crystal & space group & system & functional & remark & result \\
\hline
β-trisilicon tetranitride & - & Au dopant on a Si site, M_tot = 1 μ_B at q = 0, M_tot = 0 μ_B at q = -1 & HSE06 + one-dimensional multiphonon theory & the spin is unsure; from an extrapolated curve; depends on where the coupling is taken; such values missed their lab check badly, and real capture can be far faster & direct MPE hole capture cross section at room temperature (initial charge -1) 1.2e-14 cm²; direct MPE hole capture cross section at 450 K (initial charge -1) 1.3e-14 cm²; hole capture coefficient Cp at room temperature by direct multiphonon capture, initial charge state -1 1.4e-07 cm³/s; thermal activation energy of σp near 300 K, hole capture by the defect in charge state -1 0.00 eV \\
monoclinic HfO2 & P21/c & Sr on Hf's site next to a vacancy of O, on the O site with 3 Hf neighbours at a mean 2.08 Å, net spin 1 μB at charge +1 and 0 μB at charge 0 & DD-r2SCAN + one-dimensional multiphonon theory with HSE06 coupling & one charge is never the lowest (negative U); the host also self-traps holes; from an extrapolated curve; near or past the s-wave limit, so it only shows fast capture; such values missed their lab check badly, and real capture can be far faster & direct MPE hole capture cross section at room temperature (initial charge 0) 6.8e-14 cm² \\
wurtzite ZnO & P63mc & Mo on Zn's site, net spin 1 μB at charge +3 and 2 μB at charge +2 & HSE06 + one-dimensional multiphonon theory & from an extrapolated curve; other routes probably dominate; the repulsion is overstated; such values missed their lab check badly, and real capture can be far faster & direct MPE hole capture cross section at room temperature (initial charge +2) 5.2e-23 cm²; direct MPE hole capture cross section at 150 K (initial charge +2) 1.6e-24 cm²; direct MPE hole capture cross section at 450 K (initial charge +2) 2.5e-22 cm²; hole capture coefficient Cp at room temperature by direct multiphonon capture, initial charge state +2 4.7e-16 cm³/s; thermal activation energy of σp near 300 K, hole capture by the defect in charge state +2 0.11 eV \\
zinc blende ZnS & F-43m, cubic & Zn-site vacancy, M_tot = 1 μ_B at q = +1, M_tot = 0 μ_B at q = 0 & DD-r2SCAN + one-dimensional multiphonon theory with HSE06 coupling & from an extrapolated curve; near or past the s-wave limit, so it only shows fast capture; such values missed their lab check badly, and real capture can be far faster & direct MPE hole capture cross section at room temperature (initial charge 0) 1.3e-13 cm² \\
monoclinic zirconium(IV) oxide & P21/c, monoclinic & interstitial C, spin magnetic moments of 1 and 0 μB in charge states +3 and +2, respectively, metastable in charge state +2 & HSE06 + one-dimensional multiphonon theory & one charge is never the lowest (negative U); other routes probably dominate; such values missed their lab check badly, and real capture can be far faster & direct multiphonon electron capture cross-section at room temperature, charge state +3 3.4e-15 cm²; direct multiphonon electron capture cross-section at 150 K, charge state +3 2.9e-15 cm²; electron trapping coefficient at room temperature via direct multiphonon emission, trap charge state +3 prior to capture 2.3e-08 cm³/s; thermal activation energy of σn near 300 K, electron capture at q = +3 0.02 eV \\
zinc-blende GaAs & F-43m & interstitial Ta, net spin 3 μB at charge +2 and 2 μB at charge +1 & DD-r2SCAN + one-dimensional multiphonon theory with HSE06 coupling & from an extrapolated curve; other routes probably dominate; such values missed their lab check badly, and real capture can be far faster & direct multiphonon electron capture cross-section at room temperature, charge state +2 2.7e-16 cm² \\
bixbyite diindium trioxide & Ia-3, cubic & Ti dopant on an In site adjacent to an In-site vacancy, at In sites with 6 O neighbors (average 2.18 Å) and 6 O neighbors (average 2.19 Å), spin moment 1 μB in the -1 charge state and 0 μB in the -2 charge state, with the -1 charge state in a metastable structure & r2SCAN + one-dimensional multiphonon theory with HSE06 coupling & one charge is never the lowest (negative U); the host also self-traps holes; from an extrapolated curve; near or past the s-wave limit, so it only shows fast capture; such values missed their lab check badly, and real capture can be far faster & direct MPE hole capture cross section at room temperature (initial charge -2) 1.7e-14 cm² \\
α-gallium mononitride & - & Mg dopant on a Ga site adjacent to a Zn dopant on a Ga site, M_tot = 1 μ_B at q = -1, M_tot = 0 μ_B at q = -2 & HSE06 + one-dimensional multiphonon theory & the pair isn't bound at some charges; from an extrapolated curve; other routes probably dominate; such values missed their lab check badly, and real capture can be far faster & direct MPE hole capture cross section at room temperature (initial charge -2) 8e-15 cm²; direct MPE hole capture cross section at 150 K (initial charge -2) 9.6e-15 cm²; direct MPE hole capture cross section at 450 K (initial charge -2) 1e-14 cm²; hole capture coefficient Cp at room temperature by direct multiphonon capture, initial charge state -2 8.1e-08 cm³/s; thermal activation energy of σp near 300 K, hole capture by the defect in charge state -2 0.01 eV \\
anatase titanium(IV) oxide & I41/amd, tetragonal & Ni dopant on a Ti site, M_tot = 1 μ_B at q = +1, M_tot = 0 μ_B at q = 0 & HSE06 + one-dimensional multiphonon theory & the same atoms are lower as another defect; a lower electronic state was found; other routes probably dominate; such values missed their lab check badly, and real capture can be far faster & direct multiphonon electron capture cross-section at room temperature, charge state +1 1.9e-22 cm²; direct multiphonon electron capture cross-section at 150 K, charge state +1 4.5e-23 cm²; direct multiphonon electron capture cross-section at 450 K, charge state +1 9.1e-22 cm²; electron trapping coefficient at room temperature via direct multiphonon emission, trap charge state +1 prior to capture 2.4e-15 cm³/s; thermal activation energy of σn near 300 K, electron capture at q = +1 0.09 eV \\
elemental silicon-I & - & substitutional In atom adjacent to a substitutional Pt atom, M_tot = 1 μ_B at q = 0, M_tot = 0 μ_B at q = -1 & DD-r2SCAN + one-dimensional multiphonon theory with HSE06 coupling & from an extrapolated curve; such values missed their lab check badly, and real capture can be far faster & direct multiphonon electron capture cross-section at room temperature, charge state 0 4.6e-17 cm² \\
wurtzite aluminium nitride & P63mc, hexagonal & Ga dopant on an Al site adjacent to a N-site vacancy, M_tot = 0 μ_B at q = +3, M_tot = 1 μ_B at q = +2 & HISS + one-dimensional multiphonon theory with HSE06 coupling & other routes probably dominate; the repulsion is overstated; such values missed their lab check badly, and real capture can be far faster & direct MPE hole capture cross section at room temperature (initial charge +2) 1.1e-21 cm² \\
4H-carborundum & - & Al dopant on a Si site adjacent to Si on the C site, on the quasi-cubic site of C and the quasi-cubic site of Si, net spin 1 μB at charge 0 and 0 μB at charge -1 & HISS + one-dimensional multiphonon theory with HSE06 coupling & the pair isn't bound at some charges; from an extrapolated curve; other routes probably dominate; such values missed their lab check badly, and real capture can be far faster & direct MPE hole capture cross section at room temperature (initial charge -1) 8.5e-22 cm² \\